| Compound | System | Functional | Remark | Result |
|---|---|---|---|---|
| bare W(110) | reaction Mo(PhEt)2 → C16H19Mo* + H* (by C-H scission; Mo(PhEt)2 = bis(ethylbenzene)molybdenum) at a full inhibitor layer of acetylacetone (enol) (bound by Hacac → C5H7O2* + ½ H2; 2.7 per nm²), 1.48 nm² cell | r2SCAN+rVV10 | not checked against measurements; an unconfirmed saddle | E<sub>TS</sub> − E(separated reactants) 1.06 eV; barrier height measured from the adsorbed state 1.82 eV; ΔE<sub>TS</sub>, inhibited minus uninhibited surface, each at its best site 4.96 eV |
| methylated amorphous SiO2 (a model of SiOCH), with 2.8 Si-CH3 and 1.4 OH per nm² | reaction Ru(chd)(CO)3 → Ru(chd)(CO)2* + CO (Ru(chd)(CO)3 = tricarbonyl(1,3-cyclohexadiene)ruthenium) at a full inhibitor layer of acetic acid (bound by AcOH + OH* → C2H3O2* + H2O; 0.7 per nm²), 1.45 nm² cell | r2SCAN+rVV10 | not checked against measurements; an unconfirmed saddle; one patch of a glass that a learned potential made; the slab may have a lower form | E<sub>TS</sub> − E(separated reactants) 0.94 eV; barrier height measured from the adsorbed state 1.53 eV; ΔE<sub>TS</sub>, inhibited minus uninhibited surface, each at its best site 0.02 eV |
| amorphous Si<sub>3</sub>N<sub>4</sub> with surface densities of 4.3 NH<sub>2</sub> and 4.3 NH per nm² | reaction [C5H7O2]* + MoOF4 → F* + [C5H7O2]MoOF3 at a full inhibitor layer of acetylacetone (enol) (bound by Hacac + NH2* → C5H7O2* + NH3; 3.4 per nm²), less one molecule per cell,, slab cell with a surface area of 1.16 nm² | optB88-vdW//r2SCAN+rVV10 | not checked against measurements; an unconfirmed saddle; its edge-sharing tetrahedra may be unusually reactive; one patch of a glass that a learned potential made; the slab has a lower form | E<sub>TS</sub> − E(separated reactants) 1.04 eV; barrier height measured from the adsorbed state 2.31 eV |
| clean Cu(111) surface | reaction MoO2Cl2 → MoO2Cl* + Cl* at a full inhibitor layer of acetic acid (bound by AcOH → C2H3O2* + ½ H2; 6.7 per nm²), less one molecule per cell,, slab cell with a surface area of 1.48 nm² | rev-vdW-DF2//r2SCAN+rVV10 | not checked against measurements; from a constrained structure, not a true saddle; the inhibitors move aside, over an unknown barrier; the top may be a constrained point on the way into the layer | E<sub>TS</sub> − E(separated reactants) -0.10 eV; ΔE<sub>TS</sub>, inhibited minus uninhibited surface, each at its best site 0.65 eV |
| clean Ru(0001) surface | reaction [C2H3O2]* + Hf(NMe2)4 → NMe2* + [C2H3O2]Hf(NMe2)3* (Hf(NMe2)4 = tetrakis(dimethylamido)hafnium) at a full inhibitor layer of acetic acid (bound by AcOH → C2H3O2* + ½ H2; 7.6 per nm²), slab cell with a surface area of 1.57 nm² | r2SCAN+rVV10 | not checked against measurements; from a constrained structure, not a true saddle | E<sub>TS</sub> − E(separated reactants) 4.17 eV; barrier height measured from the adsorbed state 4.75 eV |
| amorphous HfO<sub>2</sub> surface bearing 6.7 OH groups per nm² | reaction O-H* + HfCpCl3 → O-HfCl3* + CpH (HfCpCl3 = trichloro(cyclopentadienyl)hafnium) at a full inhibitor layer of (dimethylamino)trimethylsilane (bound by SiMe3(NMe2) + H* → SiC3H9* + C2H7N; 2.5 per nm²), slab cell with a surface area of 1.19 nm² | ωB97M-V//r2SCAN+rVV10 | not checked against measurements; one patch of a glass that a learned potential made | E<sub>TS</sub> − E(separated reactants) 0.83 eV; barrier height measured from the adsorbed state 1.71 eV; ΔE<sub>TS</sub>, inhibited minus uninhibited surface, each at its best site 1.97 eV; reaction energy with the products still adsorbed, referenced to the separated reactants -0.43 eV; reaction energy from the separated reactants to the separated products -0.37 eV |
| amorphous Al<sub>2</sub>O<sub>3</sub> surface bearing 7.2 OH groups per nm² | reaction O-H* + hexyne → O-(hexyne·H)* (hexyne = 3-hexyne), slab cell with a surface area of 1.11 nm² | optB88-vdW//r2SCAN+rVV10 | r2SCAN+rVV10 missed its lab check on barriers; a lower path may exist; one patch of a glass that a learned potential made; the slab has a lower form | E<sub>TS</sub> − E(separated reactants) 0.79 eV |